{"compound": "C2 Th1 Zn2", "space_group": "P-3m1, No. 164", "method": "DFT (r2SCAN)", "density [g/cm³]": 9.01, "cohesive energy [eV/atom]": 4.80}
{"compound": "Li1 Ni1 Sb1", "space_group": "R-3m, No. 166", "method": "DFT (PBEsol)", "density [g/cm³]": 6.31, "states at Fermi level [per eV per atom]": 0.41}
{"compound": "Li2 S4 Sn1 Sr1", "space_group": "I-42m, No. 121", "method": "DFT (PBEsol)", "density [g/cm³]": 3.34, "measured": "density = 3.296 g/cm³ (tetragonal, calculated from X-ray cell)"}
{"compound": "ZnAs2O3Cl2", "space_group": "P212121", "method": "r2SCAN+D4", "density [g/cm³]": 3.91}
{"compound": "Nb2 O5", "space_group": "I-4m2, No. 119", "system": "non-spin-polarized", "method": "DFT (r2SCAN)", "density [g/cm³]": 4.43, "cohesive energy [eV/atom]": 6.74, "measured": "Nb2 O5 (monoclinic): density = 4.6 g/cm³; Nb2 O5 (phase not stated): cohesive energy = 6.79 eV per atom"}
{"compound": "Cd4 Cl6 O13 Te6", "space_group": "P-1, No. 2", "method": "r2SCAN+D4", "density [g/cm³]": 5.33, "energy above competing phases [meV/atom]": -4}
{"compound": "Se4 Ta2 Tl1", "space_group": "Imm2, No. 44", "method": "DFT (r2SCAN)", "density [g/cm³]": 8.21, "cohesive energy [eV/atom]": 4.90, "states at Fermi level [per eV per atom]": 0.37}
{"compound": "As1 Cl1 Sr2", "space_group": "I41/amd, No. 141", "method": "DFT (r2SCAN)", "density [g/cm³]": 3.83, "energy above competing phases [meV/atom]": -35}
{"compound": "Dy1 Pd1 Sb1", "space_group": "P63mc, No. 186", "method": "DFT (r2SCAN)", "density [g/cm³]": 9.65, "energy above competing phases [meV/atom]": 63, "states at Fermi level [per eV per atom]": 0.07}
{"compound": "KSrP", "space_group": "Pnma", "method": "DFT (r2SCAN)", "density [g/cm³]": 2.73, "energy above competing phases [meV/atom]": -57, "cohesive energy [eV/atom]": 2.93}
{"compound": "F4 K2 Zn1", "space_group": "I4/mmm, No. 139", "method": "rev-vdW-DF2", "density [g/cm³]": 3.35, "energy above competing phases [meV/atom]": -3}
{"compound": "Hf1 P1 S1", "space_group": "P4/nmm, No. 129", "method": "DFT (r2SCAN)", "density [g/cm³]": 8.04, "energy above competing phases [meV/atom]": 131, "cohesive energy [eV/atom]": 5.53, "states at Fermi level [per eV per atom]": 0.27}